DFT results

r2SCAN with semicore states gives an O atom (bonded to 2 In and 1 Ga at 1.81 to 2.17 Å) in a-InGaO (In:Ga = 1:1) (pristine, quenched model 2) (remark: such values missed their lab check; a learned potential made the glass) a ¹⁷O quadrupole coupling C_Q (eQV_zz/h) of 3.95 MHz.
LAK on r2SCAN geometries gives an O atom (bonded to 2 Ga and 1 Zn; 3.03 Å from the defect) at interstitial H (charge -1; as H on metal; nearest metals Zn at 1.7 Å, Zn at 1.8 Å, Zn at 1.9 Å, Ga at 3.1 Å and Ga at 3.5 Å) in a-GaZnO (Ga:Zn = 2:1) (remark: such values missed their lab check; a learned potential made the glass; usually not the lowest form at this charge; includes a lasting rearrangement of the glass) a ¹⁷O quadrupole coupling C_Q (eQV_zz/h) of 5.67 MHz.
LAK on r2SCAN geometries predicts that an O atom (bonded to 3 In and 1 Zn; 2.41 Å from the defect) at interstitial H (charge -1; as H on metal; nearest metals Zn at 1.6 Å, Zn at 1.8 Å, In at 2.7 Å, In at 2.7 Å and Zn at 3.2 Å) in amorphous InGaZnO4 (remark: such values missed their lab check; a learned potential made the glass; usually not the lowest form at this charge; includes a lasting rearrangement of the glass) has a ¹⁷O quadrupole coupling C_Q (eQV_zz/h) of 2.80 MHz.
LAK on r2SCAN geometries gives an O atom (bonded to 2 In and 2 Zn; 3.23 Å from the defect) at interstitial H (charge +1; as a hydroxyl; nearest metals Zn at 2.5 Å, In at 2.6 Å, Zn at 2.6 Å, Zn at 2.6 Å and Zn at 2.6 Å) in a-InZnO (In:Zn = 1:3) (remark: such values missed their lab check; a learned potential made the glass) a ¹⁷O quadrupole coupling C_Q (eQV_zz/h) of 2.20 MHz.
r2SCAN with semicore states gives an O atom (bonded to 3 In and 1 Ga at 1.92 to 2.41 Å) in a-InGaO (In:Ga = 3:1) (pristine, quenched model 4) (remark: such values missed their lab check; a learned potential made the glass) a ¹⁷O quadrupole coupling C_Q (eQV_zz/h) of -4.01 MHz.
HSE06 on r2SCAN geometries gives an O atom (bonded to 3 Ga; 3.22 Å from the defect) at interstitial H (charge +1; as a hydroxyl; nearest metals Ga at 2.3 Å, Ga at 2.4 Å, Ga at 2.5 Å, Ga at 2.7 Å and Ga at 3.1 Å) in amorphous Ga2O3 (remark: such values missed their lab check; a learned potential made the glass) a ¹⁷O quadrupole coupling C_Q (eQV_zz/h) of 7.29 MHz.
LAK on r2SCAN geometries predicts that an O atom (bonded to 2 In and 1 Zn; 2.81 Å from the defect) at an O vacancy (charge +2; the missing O was bonded to 2 In and 1 Zn; nearest metals In at 2.2 Å, Zn at 2.4 Å, In at 2.4 Å, In at 3.1 Å and Zn at 3.2 Å) in amorphous multicomponent oxide with In, Ga and Zn cations in a mole ratio of 2:1:1 (remark: such values missed their lab check; a learned potential made the glass) has a ¹⁷O quadrupole coupling C_Q (eQV_zz/h) of 2.81 MHz.
r²SCAN predicts that an O atom (bonded to 2 Ga and 2 Zn at 1.83 to 2.24 Å) in amorphous multicomponent oxide with In, Ga and Zn cations in a mole ratio of 2:1:2 (pristine, quenched model 3) (remark: such values missed their lab check; a learned potential made the glass) has a ¹⁷O quadrupole coupling C_Q (eQV_zz/h) of 4.70 MHz and an electric field gradient asymmetry parameter of 0.68.
HSE06 on r2SCAN geometries predicts that an O atom (bonded to 4 In; 3.86 Å from the defect) at interstitial H (charge -1; as a hydroxyl; nearest metals In at 2.6 Å, In at 2.6 Å, In at 2.8 Å, In at 2.9 Å and In at 3.0 Å) in am-In2O3 (remark: such values missed their lab check; a learned potential made the glass; it may ionize in a larger cell; metals trap two of the electrons, and in HSE06 such forms are almost never as stable as charge +1; includes a lasting rearrangement of the glass; the sign means little, as η is near 1) has a ¹⁷O quadrupole coupling C_Q (eQV_zz/h) of 2.10 MHz.
r²SCAN gives an O atom (bonded to 1 Ga and 2 Zn; 2.73 Å from the defect) at an O vacancy (charge 0; the missing O was bonded to 2 Ga and 1 Zn; nearest metals Ga at 1.3 Å, Ga at 1.7 Å, Zn at 2.3 Å, Ga at 3.1 Å and Zn at 3.1 Å) in amorphous multicomponent oxide with In, Ga and Zn cations in a mole ratio of 1:3:6 (remark: such values missed their lab check; a learned potential made the glass) a ¹⁷O quadrupole coupling C_Q (eQV_zz/h) of 5.63 MHz and an electric field gradient asymmetry parameter of 0.11.
LAK on r2SCAN geometries predicts that an O atom (bonded to 3 In and 1 Ga at 2.12 to 2.29 Å) in amorphous multicomponent oxide with In, Ga and Zn cations in a mole ratio of 4:2:3 (pristine, quenched model 3) (remark: such values missed their lab check; a learned potential made the glass) has a ¹⁷O quadrupole coupling C_Q (eQV_zz/h) of 2.07 MHz.
LAK on r2SCAN geometries predicts that an O atom (bonded to 1 In and 2 Ga; 1.53 Å from the defect) at an O vacancy holding one H (charge +1; as H on metal; the missing O was bonded to 1 In and 2 Ga; nearest metals Ga at 2.1 Å, Ga at 2.5 Å, In at 3.1 Å, Ga at 3.2 Å and Ga at 3.6 Å) in amorphous In-Ga oxide (In:Ga = 2:1) (remark: such values missed their lab check; a learned potential made the glass; the sign means little, as η is near 1) has a ¹⁷O quadrupole coupling C_Q (eQV_zz/h) of -4.75 MHz.
LAK on r2SCAN geometries predicts that an O atom (bonded to 1 In, 1 Ga and 2 Zn; 2.99 Å from the defect) at interstitial H (charge +1; as a hydroxyl; nearest metals Zn at 2.3 Å, Ga at 2.4 Å, Zn at 2.7 Å, In at 2.8 Å and Ga at 2.9 Å) in amorphous multicomponent oxide with In, Ga and Zn cations in a mole ratio of 3:1:2 (remark: such values missed their lab check; a learned potential made the glass) has a ¹⁷O quadrupole coupling C_Q (eQV_zz/h) of -1.98 MHz.
LAK on r2SCAN geometries predicts that an O atom (bonded to 3 Ga; 3.97 Å from the defect) at interstitial H (charge -1; as H on metal; nearest metals Zn at 1.5 Å, Ga at 2.1 Å, In at 3.3 Å, Zn at 3.4 Å and Ga at 3.5 Å) in amorphous multicomponent oxide with In, Ga and Zn cations in a mole ratio of 1:2:1 (remark: such values missed their lab check; a learned potential made the glass; usually not the lowest form at this charge; includes a lasting rearrangement of the glass) has a ¹⁷O quadrupole coupling C_Q (eQV_zz/h) of 5.43 MHz.
r²SCAN predicts that an O atom (bonded to 2 In and 2 Zn at 1.95 to 2.13 Å) in amorphous multicomponent oxide with In, Ga and Zn cations in a mole ratio of 1:1:2 (pristine, quenched model 1) (remark: such values missed their lab check; a learned potential made the glass) has a ¹⁷O quadrupole coupling C_Q (eQV_zz/h) of 2.06 MHz and an electric field gradient asymmetry parameter of 0.73.
HSE06 on r2SCAN geometries gives an O atom (bonded to 2 In, 1 Ga and 1 Zn; 3.99 Å from the defect) at interstitial H (charge -1; as H on metal; nearest metals Zn at 1.9 Å, In at 1.9 Å, In at 2.1 Å, In at 3.2 Å and In at 3.3 Å) in amorphous In-Ga-Zn oxide (In:Ga:Zn = 2:2:1) (remark: such values missed their lab check; a learned potential made the glass; usually not the lowest form at this charge) a ¹⁷O quadrupole coupling C_Q (eQV_zz/h) of -3.10 MHz.
HSE06 on r2SCAN geometries predicts that an O atom (bonded to 2 In, 1 Ga and 1 Zn; to 2 In and 1 Ga without the defect; 3.36 Å from the defect) at interstitial H (charge -1; as a hydroxyl; nearest metals Ga at 2.4 Å, Ga at 2.5 Å, In at 2.6 Å, Ga at 2.7 Å and In at 2.9 Å) in amorphous multicomponent oxide with In, Ga and Zn cations in a mole ratio of 1:4:1 (remark: such values missed their lab check; a learned potential made the glass; metals trap two of the electrons, and in HSE06 such forms are almost never as stable as charge +1; includes a lasting rearrangement of the glass; the sign means little, as η is near 1) has a ¹⁷O quadrupole coupling C_Q (eQV_zz/h) of 3.06 MHz.
r²SCAN gives an O atom (bonded to 1 Ga and 2 Zn; 2.72 Å from the defect) at an O vacancy (charge +2; the missing O was bonded to 1 Ga and 2 Zn; nearest metals Zn at 2.0 Å, Ga at 2.0 Å, Zn at 2.5 Å, Zn at 3.2 Å and Ga at 3.2 Å) in amorphous Ga-Zn oxide (Ga:Zn = 1:5) (remark: such values missed their lab check; a learned potential made the glass) a ¹⁷O quadrupole coupling C_Q (eQV_zz/h) of 4.36 MHz and an electric field gradient asymmetry parameter of 0.84.
r²SCAN gives an O atom (bonded to 3 In and 1 Zn; 3.06 Å from the defect) at interstitial H (charge +1; as a hydroxyl; nearest metals Zn at 2.4 Å, In at 2.7 Å, Ga at 2.8 Å, In at 2.8 Å and Zn at 3.0 Å) in amorphous multicomponent oxide with In, Ga and Zn cations in a mole ratio of 5:1:3 (remark: such values missed their lab check; a learned potential made the glass) a ¹⁷O quadrupole coupling C_Q (eQV_zz/h) of -2.34 MHz and an electric field gradient asymmetry parameter of 0.38.
r²SCAN gives an O atom (bonded to 1 Ga and 3 Zn; 3.09 Å from the defect) at an O vacancy (charge +2; the missing O was bonded to 1 In, 1 Ga and 2 Zn; nearest metals Ga at 2.0 Å, Zn at 2.1 Å, Zn at 2.6 Å, In at 2.7 Å and Zn at 3.2 Å) in amorphous multicomponent oxide with In, Ga and Zn cations in a mole ratio of 1:1:4 (remark: such values missed their lab check; a learned potential made the glass; includes a lasting rearrangement of the glass) a ¹⁷O quadrupole coupling C_Q (eQV_zz/h) of -2.63 MHz and an electric field gradient asymmetry parameter of 0.70.
HSE06 on r2SCAN geometries predicts that an O atom (bonded to 3 Ga at 1.88 to 1.89 Å) in amorphous In-Ga oxide (In:Ga = 1:2) (defect-free, quenched sample 1) (remark: such values missed their lab check; a learned potential made the glass) has a ¹⁷O quadrupole coupling C_Q (eQV_zz/h) of 6.57 MHz.
r²SCAN gives an O atom (bonded to 3 In and 1 Ga at 1.85 to 2.43 Å) in amorphous multicomponent oxide with In, Ga and Zn cations in a mole ratio of 3:1:1 (pristine, quenched model 1) (remark: such values missed their lab check; a learned potential made the glass) a ¹⁷O quadrupole coupling C_Q (eQV_zz/h) of 3.00 MHz and an electric field gradient asymmetry parameter of 0.64.
HSE06 on r2SCAN geometries predicts that an O atom (bonded to 2 In and 2 Zn; 3.21 Å from the defect) at interstitial H (charge -1; as a hydroxyl; nearest metals Zn at 2.5 Å, In at 2.6 Å, In at 2.8 Å, In at 2.9 Å and In at 2.9 Å) in a-InZnO (In:Zn = 5:1) (remark: such values missed their lab check; a learned potential made the glass; it may ionize in a larger cell; metals trap two of the electrons, and in HSE06 such forms are almost never as stable as charge +1; includes a lasting rearrangement of the glass) has a ¹⁷O quadrupole coupling C_Q (eQV_zz/h) of 2.42 MHz.
r²SCAN gives an O atom (bonded to 2 In and 2 Zn; 3.41 Å from the defect) at an O vacancy holding two H (charge +2; as one H on metal and a hydroxyl; the missing O was bonded to 2 In and 2 Zn; nearest metals Zn at 1.9 Å, In at 2.0 Å, In at 2.3 Å, Zn at 3.0 Å and Zn at 3.5 Å) in a-InZnO (In:Zn = 1:2) (remark: such values missed their lab check; a learned potential made the glass; the sign means little, as η is near 1) a ¹⁷O quadrupole coupling C_Q (eQV_zz/h) of -1.25 MHz and an electric field gradient asymmetry parameter of 0.90.